Simulation summary

compound; symmetry; method; result
Cs8Ga11Cl; No. 167; r2SCAN meta-GGA; "electron DOS effective mass 2.9 m0; Nc at 300 K 1.2e+20 per cm³; ΔE to next CB 0.12 eV; effective mass of holes 3.3 m0; density of states effective mass of holes 4.4 m0; effective valence band density of states (300 K) 2.3e+20 per cm³"
Cs2ZrBr5Cl; No. 107; r2SCAN+rVV10; "electron DOS effective mass 3.5 m0; Nc at 300 K 1.6e+20 per cm³; ΔE to next CB 0.01 eV; effective mass of holes 1.5 m0; density of states effective mass of holes 3.2 m0; effective valence band density of states (300 K) 1.4e+20 per cm³"
HgS; No. 31; r2SCAN+rVV10; "electron DOS effective mass 0.24 m0; Nc at 300 K 3e+18 per cm³; ΔE to next CB 0.99 eV; effective mass of holes 0.83 m0; density of states effective mass of holes 1.9 m0; effective valence band density of states (300 K) 6.6e+19 per cm³"
KCoUN3; P21/m; r2SCAN meta-GGA; "electron DOS effective mass 12 m0; Nc at 300 K 1e+21 per cm³; E(next same-spin CB) − E(lowest CB) 0.04 eV; effective mass of holes 3.3 m0; density of states effective mass of holes 4.8 m0; effective valence band density of states (300 K) 2.7e+20 per cm³"
GdAtBr2; C2/m; r2SCAN+rVV10; "electron DOS effective mass 46 m0; Nc at 300 K 7.8e+21 per cm³; E(next same-spin CB) − E(lowest CB) 0.02 eV; effective mass of holes 1.7 m0; in-plane effective mass of holes 2.1 m0; density of states effective mass of holes 2.1 m0"
BaMnMoO6; No. 149; r2SCAN+U; "electron DOS effective mass 5.0 m0; Nc at 300 K 2.8e+20 per cm³; E(next same-spin CB) − E(lowest CB) 0.40 eV; energy separation to the opposite-spin conduction band minimum 0.47 eV; effective mass of holes 3.0 m0; density of states effective mass of holes 2.8 m0"
TlHgPF6; No. 8; r2SCAN+rVV10; "electron DOS effective mass 1.0 m0; Nc at 300 K 2.6e+19 per cm³; ΔE to next CB 1.75 eV; effective mass of holes 0.75 m0; density of states effective mass of holes 1.1 m0; effective valence band density of states (300 K) 2.9e+19 per cm³"
KNa3F4; No. 65; r2SCAN meta-GGA; "electron DOS effective mass 0.57 m0; Nc at 300 K 1.1e+19 per cm³; ΔE to next CB 3.22 eV; effective mass of holes 6.0 m0; density of states effective mass of holes 9.0 m0; effective valence band density of states (300 K) 6.8e+20 per cm³"
CeUVO6; No. 163; r2SCAN+U; "electron DOS effective mass 10 m0; Nc at 300 K 8.1e+20 per cm³; E(next same-spin CB) − E(lowest CB) 0.00 eV; energy separation to the opposite-spin conduction band minimum 0.16 eV; density of states effective mass of holes 31 m0; effective valence band density of states (300 K) 4.4e+21 per cm³"
Ag3SbCl2F6; No. 12; r2SCAN meta-GGA; "electron DOS effective mass 0.54 m0; Nc at 300 K 9.8e+18 per cm³; ΔE to next CB 2.42 eV; effective mass of holes 1.9 m0; density of states effective mass of holes 2.2 m0; effective valence band density of states (300 K) 8.4e+19 per cm³"
PbUF6; No. 67; r2SCAN+U; "electron DOS effective mass 18 m0; Nc at 300 K 2e+21 per cm³; E(next same-spin CB) − E(lowest CB) 0.00 eV; density of states effective mass of holes 21 m0; effective valence band density of states (300 K) 2.5e+21 per cm³; energy separation to the next valence band of the same spin 0.28 eV"
Na2ScSbS4; Imma; r2SCAN meta-GGA; "electron DOS effective mass 1.7 m0; Nc at 300 K 5.5e+19 per cm³; ΔE to next CB 0.05 eV; effective mass of holes 0.59 m0; density of states effective mass of holes 0.66 m0; effective valence band density of states (300 K) 1.3e+19 per cm³"